Calculated properties

reaction IrCp(CO)2* → IrCp(CO)* + CO* on Ir(111) precovered with 1.9 (Cp) per nm², in-plane cell area 1.61 nm² | harmonic transition-state theory on r²SCAN+rVV10//rev-vdW-DF2 (remark: the same calculation in rev-vdW-DF2 missed its lab check on clean surfaces' barriers; an adsorbate's ring lies on the surface, and has nearly left its metal; the layer has a lower arrangement that the search missed; may be too fast, as any rise to the separated fragments isn't counted) | log10 of the rate constant of the forward reaction in s⁻¹ at 200 °C: 12.6 | log10 of the rate constant of the forward reaction in s⁻¹ at 300 °C: 12.9 | log10 of the rate constant of the forward reaction in s⁻¹ at 400 °C: 13.1
the reaction HCOOH* → COOH* + H* on Ru(0001) precovered with 9.8 O per nm², 1.02 nm² cell | harmonic transition-state theory on RPBE//rev-vdW-DF2 (remark: the barrier may be too high, as the path starts above the reactants' lowest state) | log10 of the rate constant of the forward reaction in s⁻¹ at 200 °C: -0.3 | log10 of the rate constant of the forward reaction in s⁻¹ at 300 °C: 1.9 | log10 of the rate constant of the forward reaction in s⁻¹ at 400 °C: 3.4 | log10 of the reverse rate constant in s⁻¹ at 300 °C, per site at unit coverages: 4.4
elementary step Hf(NH)F* + H* → Hf(NH)* + HF* on Hf/N-terminated HfN(100) | harmonic transition-state theory on optB88-vdW//rev-vdW-DF2 (remark: the same calculation in rev-vdW-DF2 missed its lab check on barriers; freeing the products takes more than this barrier; the path's real top is probably higher; a lower minimum lies just before the saddle; only an estimate, as no saddle converged; a reactant or product has no intact minimum) | log10 of the site-normalized forward rate constant in s⁻¹ at unit coverages, 200 °C: -19.5 | log10 of the site-normalized forward rate constant in s⁻¹ at unit coverages, 300 °C: -13.7 | log10 of the site-normalized forward rate constant in s⁻¹ at unit coverages, 400 °C: -9.7
the reaction Rh(EtCp)(cod)* + H* → Rh(cod)* + EtCpH* on Rh(211), EtCpH: 1-ethylcyclopentadiene, cod: 1,5-cyclooctadiene | harmonic transition-state theory on optB88-vdW//rev-vdW-DF2 (remark: the same calculation in rev-vdW-DF2 missed its lab check on barriers; an adsorbate's ring lies on the surface, and has nearly left its metal; the saddle is only one stage's, and another may be higher; a lower path, on which other bonds change too, may exist; the barrier may be far too high, as the path may not begin at the reactant's lowest pose; DFT didn't follow the whole path) | log10 of the site-normalized forward rate constant in s⁻¹ at unit coverages, 200 °C: 1.3 | log10 of the site-normalized forward rate constant in s⁻¹ at unit coverages, 300 °C: 3.4 | log10 of the site-normalized forward rate constant in s⁻¹ at unit coverages, 400 °C: 4.8
conversion of surface-bound SiH4 to surface-bound SiH3 and one H adatom on Mo(110) with acac preadsorbed at an areal density of 2.3 nm⁻², 1.75 nm² cell, acac: acetylacetonate | harmonic transition-state theory on RPBE//rev-vdW-DF2 (remark: an adsorbed state may be short-lived; it may split as it lands; the layer has a lower arrangement that the search missed; no saddle, as the path falls straight to the products) | log10 of the rate constant of the forward reaction in s⁻¹ at 200 °C: 12.6 | log10 of the rate constant of the forward reaction in s⁻¹ at 300 °C: 12.7 | log10 of the rate constant of the forward reaction in s⁻¹ at 400 °C: 12.7
cleavage of CH3NH2* into CH2NH2* + H* on a D0₂₃ ZrAl3(110) slab terminated by Al | harmonic transition-state theory on rev-vdW-DF2 (remark: this method missed its lab check on barriers) | log10 of the rate constant of the forward reaction in s⁻¹ at 200 °C: -2.0 | log10 of the rate constant of the forward reaction in s⁻¹ at 300 °C: 0.5 | log10 of the rate constant of the forward reaction in s⁻¹ at 400 °C: 2.4 | log10 of the reverse rate constant in s⁻¹ at 300 °C, per site at unit coverages: -0.8 | log10 of the reaction probability per gas-surface collision at 300 °C: -6.7
the reaction Ti(N(CH3)2)3(Cp)* → Ti(N(CH3)2)3* + (Cp)* on Si-terminated C54-TiSi2(111) precovered with 13.2 H per nm², 1.82 nm² cell | harmonic transition-state theory on r²SCAN+rVV10//rev-vdW-DF2 (remark: the same calculation in rev-vdW-DF2 missed its lab check on clean surfaces' barriers; the surface itself rearranges; the layer rearranges into a lower form than its reference; counts from the reactant's rearranged layer; the top may be too high, as its layer is in a higher form than the reactant's; the search may have missed a lower arrangement of the layer; may include a further rebuilding of the surface; may be too fast, as any rise to the separated fragments isn't counted) | log10 of the rate constant of the forward reaction in s⁻¹ at 200 °C: -2.5 | log10 of the rate constant of the forward reaction in s⁻¹ at 300 °C: 0.2 | log10 of the rate constant of the forward reaction in s⁻¹ at 400 °C: 2.1
CH3CH(CH3)CH3* → CH3CH(CH2)CH3* + H* on Al/Ru-terminated RuAl(110) | harmonic transition-state theory on r²SCAN+rVV10//rev-vdW-DF2 (remark: the same calculation in rev-vdW-DF2 missed its lab check on barriers; the slab's lower magnetic state isn't used) | log10 of the rate constant of the forward reaction in s⁻¹ at 200 °C: 7.0 | log10 of the rate constant of the forward reaction in s⁻¹ at 300 °C: 8.0 | log10 of the rate constant of the forward reaction in s⁻¹ at 400 °C: 8.7 | log10 of the reverse rate constant in s⁻¹ at 300 °C, per site at unit coverages: 4.4 | log10 of the reaction probability per gas-surface collision at 300 °C: -2.0
SiH3Cl* → SiH3* + Cl* step on Ni/Si-terminated NiSi(111) carrying 0.6 preadsorbed 1,4-diisopropyl-1,4-diazabutadiene (iPr-dad) ligands per nm², 1.54 nm² cell, iPr-dad: 1,4-diisopropyl-1,4-diazabutadiene | harmonic transition-state theory on rev-vdW-DF2 (remark: this method missed its lab check on clean surfaces' barriers; an adsorbed state may be short-lived; the saddle is mainly another motion than the bond's breaking; further bonds break past the saddle) | log10 of the rate constant of the forward reaction in s⁻¹ at 200 °C: 10.0 | log10 of the rate constant of the forward reaction in s⁻¹ at 300 °C: 10.3 | log10 of the rate constant of the forward reaction in s⁻¹ at 400 °C: 10.4
the reaction Al(N(CH3)2)(Cp)* → Al(Cp)* + N(CH3)2* on Al-terminated NiAl(100) | harmonic transition-state theory on optB88-vdW//rev-vdW-DF2 (remark: the same calculation in rev-vdW-DF2 missed its lab check on barriers; an adsorbate's ring lies on the surface, and has nearly left its metal) | log10 of the rate constant of the forward reaction in s⁻¹ at 200 °C: 1.6 | log10 of the rate constant of the forward reaction in s⁻¹ at 300 °C: 3.6 | log10 of the rate constant of the forward reaction in s⁻¹ at 400 °C: 5.0 | log10 of the reverse rate constant in s⁻¹ at 300 °C, per site at unit coverages: 4.5
dissociation of adsorbed cyclo[C(CH2CH3)(SiI)CHCHCHCH] into adsorbed EtCp and SiI on the Co/Si-terminated (110) surface of CoSi2 | harmonic transition-state theory on RPBE//rev-vdW-DF2 (remark: the barrier may be too low, as DFT didn't follow the whole path) | log10 of the rate constant of the forward reaction in s⁻¹ at 200 °C: 4.7 | log10 of the rate constant of the forward reaction in s⁻¹ at 300 °C: 6.2 | log10 of the rate constant of the forward reaction in s⁻¹ at 400 °C: 7.3 | log10 of the reverse rate constant in s⁻¹ at 300 °C, per site at unit coverages: -0.4